First-principles data

* tetragonal DyFeSi (P4/nmm, tetragonal): GGA-PBEsol density of states within about 0.4 eV of the Fermi level 2.240 states/eV per atom, spin polarisation near the Fermi level -65.85 %, largest spin moment on one atom 4.704 μB
* β-Nb2C (P-31m), Sn substituting for Nb, 1 in 18: r²SCAN (remark: doubtful: the average over energy may be far from the value at the Fermi level itself, and can even change the other way) density of states within about 0.4 eV of the Fermi level 0.434 states/eV per atom
* tetragonal USbS (P4/nmm, tetragonal), point defect Pu_U, 1 in 8: r²SCAN density of states within about 0.4 eV of the Fermi level 0.835 states/eV per atom, spin polarisation near the Fermi level 70.89 %, net spin moment of the cell 24.06 μB, largest spin moment on one atom 5.199 μB
* tetragonal Cu3SbTe4 (I-42m, tetragonal), neutral point defect V_Cu (site 1 of 2), 40-atom cell: OFR2 density of states within about 0.4 eV of the Fermi level 0.412 states/eV per atom
* hexagonal ordered Mg0.25Cd0.75B2 (P6/mmm, hexagonal): r²SCAN density of states within about 0.4 eV of the Fermi level 0.207 states/eV per atom, energy of mixing from MgB2 and CdB2 in the P6/mmm structure 15.31 meV/atom
* tetragonal La2Pd2PAsO2 (P4mm, tetragonal), neutral point defect As_P, 32-atom cell: optB86b-vdW density of states within about 0.4 eV of the Fermi level 0.412 states/eV per atom
* tetragonal Ca4Ni3Bi8 (P-4m2, tetragonal), neutral point defect V_Ni (site 3 of 3), 30-atom cell: r²SCAN density of states within about 0.4 eV of the Fermi level 0.585 states/eV per atom
* cubic HfMoFe4 (F-43m, cubic): GGA-PBEsol density of states within about 0.4 eV of the Fermi level 1.398 states/eV per atom, spin polarisation near the Fermi level -2.01 %, largest spin moment on one atom 1.171 μB